Calculated properties

1. Ga₆HfY (P4/mmm): PET-OMat-S (machine-learned potential) formation energy per atom -0.45 eV per atom
2. Al₃PtTi₂ (R3̄m): r2SCAN-L formation energy per atom -0.68 eV per atom
3. BaCaS4 (P2/c): GGA-PBEsol formation energy per atom -1.42 eV per atom
4. In₂S₃Si₂Te₃ (Cm): r²SCAN (remark: doubtful: it includes the strain energy of another functional's geometry) formation energy per atom -0.49 eV per atom
5. PdSb2 (Pnnm): SCAN formation energy per atom -0.42 eV per atom
6. InNi₂Ta (Fm3̄m): HSE06 formation energy per atom -0.23 eV per atom
7. Al₃AuRh₂Zr₃ (P6̄2m): LDA formation energy per atom -0.80 eV per atom
8. GaNi₈ (I4/mmm): HSE06 (remark: doubtful) formation energy per atom -0.18 eV per atom
9. CuSbSn₂ (R3m): r2SCAN+SOC (remark: doubtful: it includes the strain energy of another functional's geometry) formation energy per atom 0.17 eV per atom
10. Ag₂CaCl₆Sn (R3): HSE06 (remark: doubtful: it includes the strain energy of another functional's geometry) formation energy per atom -1.31 eV per atom
11. LaPd₂Sb₂Zr (P3̄m1): BEEF-vdW formation energy per atom -0.90 eV per atom
12. Ga₃In₃N₈Y₂ (P3m1): GGA-PBEsol formation energy per atom -0.50 eV per atom
13. BaInP (P3m1): r²SCAN formation energy per atom -0.83 eV per atom
14. Lu2ScInO (P4/mmm): OFR2 formation energy per atom -1.44 eV per atom
15. C₂SiTi₃ (P6₃/mmc): HSE06 formation energy per atom -0.98 eV per atom
16. TiCoCu (Cmcm): SevenNet-l3i5 (machine-learned potential) formation energy per atom -0.32 eV per atom